Simulation summary

(0 0 1) B1 YN surface, 14.6 Å thin film / LDA / ionization potential 3.54 eV
ZrSiN$_{2}$F$_{2}$, (010) slab, film thickness ~7 Å, plane indexed on the ordered lattice, Br replacing the outermost F atoms / r2SCAN / ionization potential 6.04 eV